crystal & symmetry & system & theory & remark & ΔE$_{f}$ [eV] \\
\hline
Li5CrCl8 & Cmmm & neutral Li vacancy (site 2 of 2), 28-atom cell, from the pure elements & MS1 & doubtful: it includes the strain energy of another functional's geometry & 4.87 \\
ordered Sn$_{0.1875}$Si$_{0.8125}$ & #8 & neutral silicon-site vacancy (VSi) (site 5 of 13), Si-rich case, periodic cell with 32 atoms & optB88-vdW & doubtful: it includes the strain energy of another functional's geometry & 1.38 \\
CrPt$_{4}$PdP (chromium platinum palladium phosphide) & #123 & neutral palladium-site vacancy (VPd), vs. pure elements, 28 atoms/cell & SevenNet-0 (machine-learned potential) & - & 0.97 \\
Ni$_{3}$Bi$_{2}$Se$_{2}$ (nickel bismuth selenide) & #199 & neutral nickel-site vacancy (VNi), vs. pure elements, 28 atoms/cell & LDA & doubtful: it includes the strain energy of another functional's geometry & 0.56 \\
Ge4SeTe3 & Pm & neutral Se-on-Te antisite (site 1 of 2), 32-atom cell, from the pure elements & WC & doubtful: it includes the strain energy of another functional's geometry & -0.27 \\
ScRhPt2 & P4/mmm & neutral V_{Pt} defect, 32-atom supercell, referenced to the pure elements & r2SCAN & - & 2.52 \\
La$_{2}$PtPdP$_{2}$ (lanthanum platinum palladium phosphide) & #187 & neutral interstitial argon atom (Ar$_\text{i}$), vs. pure elements, 24 atoms/cell & SOGGA & doubtful: it includes the strain energy of another functional's geometry & 4.60 \\
Ru2GeSn & P4/mmm & neutral Ge vacancy, 32-atom cell, from the pure elements & HSE06 & doubtful: it includes the strain energy of another functional's geometry & 1.72 \\
Sr2Ir3CuGa4 & P-4m2 & neutral H interstitial, 30-atom cell, from the pure elements & PET-MAD-S 1.6 (machine-learned potential) & - & 0.05 \\
MoS$_{3}$TaTe & #6 & neutral sulfur-site vacancy (VS) (site 6 of 6), vs. pure elements, 24 atoms/cell & rVV10 & - & 3.06 \\
GaAlTeSe & P3m1 & neutral Li interstitial, 48-atom cell, from the pure elements & optB88-vdW & doubtful: it includes the strain energy of another functional's geometry & -0.12 \\
Fr$_{2}$KAgF$_{6}$ (francium potassium silver fluoride) & #225 & neutral fluorine-site vacancy (VF), vs. pure elements, 30 atoms/cell & r2SCAN & - & 1.36 \\